First-principles data

InAlSi2 [P4/mmm] | PET-MAD-S 1.6 (machine-learned potential) | elastic constant C44: 8.81 GPa | Poisson's ratio (Hill average): 0.396 | longitudinal speed of sound in a polycrystal: 4.036 km/s | transverse speed of sound in a polycrystal: 1.677 km/s | elastic Debye temperature: 214.0 K
TaVSi2P2 [P4mm, no. 99] | PET-OMat-S (machine-learned potential) | elastic constant C44: 101.6 GPa | Poisson's ratio (Hill average): 0.220 | longitudinal speed of sound in a polycrystal: 6.962 km/s | transverse speed of sound in a polycrystal: 4.170 km/s | elastic Debye temperature: 565.9 K